Calculated properties

We ran r2SCAN+rVV10 on Pt_3 on clean Si(100)-p(2×2) with buckled dimers (lowest form found, including any reaction with the surface) (remark: it reacts with the surface, and a lower structure may well be missing) and found that its minimum intra-cluster Pt-Pt bond length is 2.80 angstrom, its shortest distance to a surface Si atom is 2.31 angstrom, its Q_Bader of the cluster is -3.77 e, its Hirshfeld-partitioned net spin moment on the supported cluster is 0.0 μB and its adhesion energy of the cluster to the support, without cluster relaxation energy (positive = attractive) is 15.17 eV.
When a 3-atom Pt cluster on bare GaAs(110) (lowest form found, including any reaction with the surface) is calculated with r2SCAN+rVV10 (remark: it reacts with the surface, and a lower structure may well be missing), the minimum intra-cluster Pt-Pt bond length is 2.78 angstrom, the shortest distance to a surface Ga atom is 2.41 angstrom, the Q_Bader of the cluster is -1.95 e, the Hirshfeld-partitioned net spin moment on the supported cluster is 0.0 μB and the adhesion energy of the cluster to the support, without cluster relaxation energy (positive = attractive) is 12.49 eV.
When platinum cluster containing 6 atoms, supported on molybdenum(110) (lowest heaped or upright form) is calculated with r2SCAN+rVV10, the minimum intra-cluster Pt-Pt bond length is 2.58 angstrom, the shortest distance to a surface Mo atom is 2.46 angstrom, the Q_Bader of the cluster is -3.50 e, the Hirshfeld-partitioned net spin moment on the supported cluster is 0.0 μB and the adhesion energy of the cluster to the support, without cluster relaxation energy (positive = attractive) is 22.70 eV.
We ran r2SCAN+rVV10 on Pt5 cluster adsorbed on graphene (lowest heaped or upright form) and found that its minimum intra-cluster Pt-Pt bond length is 2.39 angstrom, its shortest distance to a surface C atom is 2.18 angstrom, its Q_Bader of the cluster is 0.03 e, its Hirshfeld-partitioned net spin moment on the supported cluster is 2.0 μB and its adhesion energy of the cluster to the support, without cluster relaxation energy (positive = attractive) is 2.62 eV.
When platinum cluster containing 6 atoms, supported on copper(111) (lowest heaped or upright form) is calculated with r2SCAN+rVV10, the minimum intra-cluster Pt-Pt bond length is 2.61 angstrom, the shortest distance to a surface Cu atom is 2.40 angstrom, the Q_Bader of the cluster is -1.51 e, the Hirshfeld-partitioned net spin moment on the supported cluster is 0.0 μB and the adhesion energy of the cluster to the support, without cluster relaxation energy (positive = attractive) is 12.95 eV.
When a 2-atom Pt cluster on monolayer WSe2 (lowest flat-lying form) is calculated with r2SCAN+rVV10 (remark: the flat form isn't level), the minimum intra-cluster Pt-Pt bond length is 2.64 angstrom, the shortest distance to a surface Se atom is 2.29 angstrom, the Q_Bader of the cluster is -0.35 e, the Hirshfeld-partitioned net spin moment on the supported cluster is 0.0 μB and the adhesion energy of the cluster to the support, without cluster relaxation energy (positive = attractive) is 2.89 eV.
We ran DFT-PBEsol on a supported Pt_3 cluster on bare θ-TaN(0001), Ta-terminated (lowest flat-lying form) and found that its minimum intra-cluster Pt-Pt bond length is 2.87 angstrom, its shortest distance to a surface Ta atom is 2.53 angstrom, its Q_Bader of the cluster is -2.52 e, its Hirshfeld-partitioned net spin moment on the supported cluster is 0.0 μB and its adhesion energy of the cluster to the support, without cluster relaxation energy (positive = attractive) is 18.22 eV.
We ran r2SCAN+rVV10 on platinum cluster containing 6 atoms, supported on iridium(111) (lowest heaped or upright form) and found that its minimum intra-cluster Pt-Pt bond length is 2.55 angstrom, its shortest distance to a surface Ir atom is 2.53 angstrom, its Q_Bader of the cluster is -0.60 e, its Hirshfeld-partitioned net spin moment on the supported cluster is 0.0 μB and its adhesion energy of the cluster to the support, without cluster relaxation energy (positive = attractive) is 15.03 eV.
We ran r2SCAN+rVV10 on an adsorbed platinum cluster of 3 atoms on single-layer WS2 (lowest heaped or upright form) and found that its minimum intra-cluster Pt-Pt bond length is 2.44 angstrom, its shortest distance to a surface S atom is 2.22 angstrom, its Q_Bader of the cluster is 0.00 e, its Hirshfeld-partitioned net spin moment on the supported cluster is 0.0 μB and its adhesion energy of the cluster to the support, without cluster relaxation energy (positive = attractive) is 3.31 eV.
When Pt_n (n = 2) on O-precovered Ru(0001) (¼ ML O in hcp hollows, 2×2 periodicity) (lowest heaped or upright form) is calculated with r2SCAN+rVV10 (remark: the slab's magnetism may be an artefact), the minimum intra-cluster Pt-Pt bond length is 2.32 angstrom, the shortest distance to a surface Ru atom is 2.45 angstrom, the Q_Bader of the cluster is -0.33 e, the Hirshfeld-partitioned net spin moment on the supported cluster is 0.4 μB and the adhesion energy of the cluster to the support, without cluster relaxation energy (positive = attractive) is 3.86 eV.
We ran DFT-PBEsol on Pt_4 cluster on the bare TiN(111) surface with Ti as the outermost layer (lowest flat-lying form) (remark: includes a change of the slab's own moment; the slab's magnetism may be an artefact) and found that its minimum intra-cluster Pt-Pt bond length is 2.82 angstrom, its shortest distance to a surface Ti atom is 2.44 angstrom, its Q_Bader of the cluster is -3.87 e, its Hirshfeld-partitioned net spin moment on the supported cluster is 0.0 μB and its adhesion energy of the cluster to the support, without cluster relaxation energy (positive = attractive) is 23.05 eV.
We ran r2SCAN+rVV10 on cluster of 2 Pt atoms on freestanding single-layer MoS2 with one S vacancy per 16 top-layer S sites (lowest heaped or upright form) and found that its minimum intra-cluster Pt-Pt bond length is 2.36 angstrom, its shortest distance to a surface S atom is 2.36 angstrom, its Q_Bader of the cluster is -0.01 e, its Hirshfeld-partitioned net spin moment on the supported cluster is 1.6 μB and its adhesion energy of the cluster to the support, without cluster relaxation energy (positive = attractive) is 2.30 eV.